## amorphous In-Ga-O with In:Ga = 1:2, Ga atom (bonded to 4 O at 1.80 to 1.91 Å) (the 2nd highest in coupling of 3 such), melt-quench model no. 7, without defects
r²SCAN results
remark: such values missed their lab check; a learned potential made the glass
⁷¹Ga quadrupolar coupling constant C_Q: 15.5 MHz
electric-field-gradient (EFG) asymmetry η: 0.84

## monoclinic HfO2 [P2_1/c, #14], Sc–vacancy complex (Sc_Hf–V_O), at the O site with 3 Hf neighbors (average distance 2.08 Å), spin moment 0 μB in the +1 charge state and 1 μB in the 0 charge state, with the 0 charge state in a metastable structure
DD-r2SCAN results
remark: such values missed their lab check
E_em^vert (e⁻ capture, initial q = +1): 0.77 eV
vertical photoionisation energy for electron release from charge state 0: 3.40 eV

## SiH4 adsorbed on the Ir(211) surface with 1.6 preadsorbed acetylacetonate ligands per nm², 1.82 nm² cell, acac: acetylacetonate
r2SCAN+rVV10//rev-vdW-DF2 results
remark: the same calculation in rev-vdW-DF2 missed its lab check on clean surfaces; the layer rearranges into a lower form than its reference; it may split as it lands; the search may have missed a lower arrangement of the layer
E_ads (negative if bound): -0.25 eV

## one Mo adatom at the A step of Pt(111), the step with a square microfacet
GGA-PBEsol results
remark: the same calculation in r2SCAN+rVV10 missed its lab check on metal adatoms; functionals disagree on its spin; one such structure, met by chance
E_ad from the free atom, after surface incorporation or rearrangement: -7.411 eV

## clean TiC(100), ordered monolayer of the thiol C10H5F17S (R-SH → RS* + ½ H2, R = 1H,1H,2H,2H-perfluorodecyl), packing density 3.06 molecules/nm², 2 per supercell
optB88-vdW on rev-vdW-DF2 geometries results
remark: this kind of calculation missed its lab check; such changes were mostly too negative; noisy by about 0.05 eV
ΔΦ: -0.12 eV

## gaseous InH2Ph, name: dihydrido(phenyl)indium
G0W0@ωB97X-D3(BJ)//ωB97X-D3(BJ) results
binding energy of occupied level 1 counted down from the HOMO, degenerate levels counted once: 9.2 eV

## Sn-on-In substitutional defect near the amorphous Al2O3/amorphous In3GaZn2O8 heterointerface, 6.6 Å into the amorphous In3GaZn2O8 from interface 1, at a site bonded to 6 O, Fermi level at the VBM of amorphous In3GaZn2O8, against grey Sn and tetragonal In
r²SCAN results
remark: one site in one model; not checked against measurements
formation energy (q = +1): -1.65 eV

## Rh interstitial in amorphous SiBCN with an H content of 8%, charge state q = +1, arithmetic mean over cells
r²SCAN results
remark: the glass is a bond-switching model; the guest binds to a flaw of the glass in some cells; charge or spin leaves the guest in some cells; an electronic state is unsure
Bader atomic charge of Rh at the migration starting point: -0.25 e
total spin moment at the initial state (IS) of the hop: 0.0 μB
minimum Rh–neighbour separation at the beginning of the migration path: 1.98 Å
deformation energy of the glass, initial site of the hop: 1.62 eV